Computed values

Q: What does r2SCAN meta-GGA give for an O atom (bonded to 1 In, 1 Ga and 1 Zn; 3.51 Å from the defect) at an O vacancy (charge 0; the missing O was bonded to 1 In and 3 Zn; nearest metals In at 1.5 Å, Zn at 2.0 Å, Zn at 2.1 Å, Zn at 2.2 Å and Ga at 3.9 Å) in amorphous InGaZnO4 (remark: such values missed their lab check; a learned potential made the glass)?
A: The oxygen-17 quadrupolar coupling C_Q is 5.96 MHz and the EFG asymmetry parameter η is 0.51.

Task: estimate the LAK on r2SCAN geometries result for an O atom (bonded to 1 In and 2 Ga; 3.14 Å from the defect) at interstitial H (charge -1; as a hydroxyl; nearest metals Ga at 2.3 Å, Zn at 2.5 Å, Zn at 2.5 Å, Zn at 2.5 Å and Ga at 2.6 Å) in amorphous 4:2:3 indium-gallium-zinc oxide (remark: such values missed their lab check; a learned potential made the glass; it may ionize in a larger cell; metals trap two of the electrons, and in HSE06 such forms are almost never as stable as charge +1).
Answer: oxygen-17 quadrupolar coupling C_Q -4.08 MHz

Q: What does HSE06 on r2SCAN geometries give for an O atom (bonded to 2 In and 1 Ga; 2.94 Å from the defect) at interstitial H (charge +1; as a hydroxyl; nearest metals In at 2.5 Å, In at 2.7 Å, In at 2.7 Å, In at 2.9 Å and In at 3.2 Å) in a-InGaO (In:Ga = 3:1) (remark: such values missed their lab check; a learned potential made the glass)?
A: The oxygen-17 quadrupolar coupling C_Q is 5.79 MHz.

Task: estimate the r2SCAN meta-GGA result for an O atom (bonded to 3 Ga; 2.66 Å from the defect) at an O vacancy holding two H (charge 0; as two H on metals; the missing O was bonded to 3 Ga; nearest metals Ga at 1.7 Å, Ga at 1.9 Å, Ga at 2.1 Å, Ga at 2.9 Å and Ga at 3.2 Å) in amorphous Ga2O3 (remark: such values missed their lab check; a learned potential made the glass).
Answer: oxygen-17 quadrupolar coupling C_Q 3.90 MHz and EFG asymmetry parameter η 0.43

Task: estimate the LAK on r2SCAN geometries result for an O atom (neighbours Ga at 1.84 Å (which has 4 O), In at 2.08 Å (5 O), In at 2.14 Å (5 O), Zn at 2.32 Å (5 O); 2.85 Å from the defect) at an O vacancy holding two H (charge 0; as two H on metals; the missing O was bonded to 2 In, 1 Ga and 1 Zn; nearest metals Ga at 2.0 Å, In at 2.4 Å, Zn at 2.4 Å, In at 2.5 Å and In at 3.2 Å) in amorphous 4:1:1 indium-gallium-zinc oxide (remark: such values missed their lab check; a learned potential made the glass).
Answer: oxygen-17 quadrupolar coupling C_Q -3.34 MHz and EFG asymmetry parameter η 0.49

Q: What does LAK on r2SCAN geometries give for an O atom (bonded to 2 In and 1 Ga at 1.83 to 2.24 Å) in amorphous 2:3:1 indium-gallium-zinc oxide (pristine structure from quench run 1) (remark: such values missed their lab check; a learned potential made the glass)?
A: The oxygen-17 quadrupolar coupling C_Q is 4.26 MHz.

Task: estimate the r2SCAN meta-GGA result for an O atom (bonded to 1 In, 1 Ga and 2 Zn; 3.07 Å from the defect) at interstitial H (charge -1; as H on metal; nearest metals Ga at 1.6 Å, Ga at 2.3 Å, Zn at 2.6 Å, Zn at 3.1 Å and Zn at 3.3 Å) in amorphous 1:3:6 indium-gallium-zinc oxide (remark: such values missed their lab check; a learned potential made the glass; usually not the lowest form at this charge; the sign means little, as η is near 1).
Answer: oxygen-17 quadrupolar coupling C_Q -2.72 MHz and EFG asymmetry parameter η 0.94

Task: estimate the r2SCAN meta-GGA result for an O atom (bonded to 3 Ga; 2.40 Å from the defect) at an O vacancy holding two H (charge 0; as two H on metals; the missing O was bonded to 3 Ga; nearest metals Ga at 1.6 Å, Ga at 2.0 Å, Ga at 2.1 Å, Ga at 3.5 Å and Ga at 3.5 Å) in a-GaZnO (Ga:Zn = 5:1) (remark: such values missed their lab check; a learned potential made the glass).
Answer: oxygen-17 quadrupolar coupling C_Q 3.63 MHz and EFG asymmetry parameter η 0.30

Q: What does HSE06 on r2SCAN geometries give for an O atom (bonded to 1 In, 1 Ga and 1 Zn; 2.89 Å from the defect) at an O vacancy (charge 0; the missing O was bonded to 1 In, 1 Ga and 1 Zn; nearest metals Ga at 1.4 Å, In at 1.8 Å, Zn at 2.0 Å, In at 3.6 Å and In at 3.8 Å) in amorphous 2:1:1 indium-gallium-zinc oxide (remark: such values missed their lab check; a learned potential made the glass)?
A: The oxygen-17 quadrupolar coupling C_Q is 5.96 MHz.

Task: estimate the HSE06 on r2SCAN geometries result for an O atom (bonded to 1 Ga and 2 Zn at 1.79 to 1.96 Å) in a-GaZnO (Ga:Zn = 1:5) (pristine structure from quench run 2) (remark: such values missed their lab check; a learned potential made the glass).
Answer: oxygen-17 quadrupolar coupling C_Q -4.77 MHz

Task: estimate the HSE06 on r2SCAN geometries result for an O atom (bonded to 1 In and 3 Zn; 2.66 Å from the defect) at interstitial H (charge +1; as a hydroxyl; nearest metals Zn at 2.3 Å, Zn at 2.4 Å, Zn at 2.5 Å, Zn at 2.6 Å and Zn at 2.7 Å) in a-InZnO (In:Zn = 1:3) (remark: such values missed their lab check; a learned potential made the glass).
Answer: oxygen-17 quadrupolar coupling C_Q -1.53 MHz

Q: What does r2SCAN meta-GGA give for an O atom (bonded to 2 Ga and 1 Zn; 3.49 Å from the defect) at interstitial H (charge -1; as H on metal; nearest metals Zn at 1.7 Å, Zn at 1.7 Å, Ga at 2.8 Å, Ga at 3.0 Å and Ga at 3.4 Å) in amorphous In-Ga-Zn oxide (In:Ga:Zn = 1:3:2) (remark: such values missed their lab check; a learned potential made the glass; usually not the lowest form at this charge)?
A: The oxygen-17 quadrupolar coupling C_Q is 6.39 MHz and the EFG asymmetry parameter η is 0.60.